Simulation summary

With HSE06 ΔSCF on r²SCAN+rVV10 geometries, we obtain for a C atom (in C9H24N3O3Zr; bonded to 2 H, N and C; one of 2 alike) of the adsorbed product of the step O-Zr(NEtMe)3* + O3 → O-Zr(NEtMe)2(NMeCHMe-OOOH)* (earlier: Zr(NEtMe)4 binds at O-H and loses NEtMe as HNEtMe) on α-cristobalite SiO2(101) slab with single (Q3) silanols at a coverage of 4.9 nm⁻² (surface concentration Γ = 0.61 nm⁻²) (remark: not checked against measurements; the product may have lower forms) a C 1s BE shift vs. the C bonded to C, N and 2 H in tetrakis(ethylmethylamino)zirconium vapour of -0.08 eV.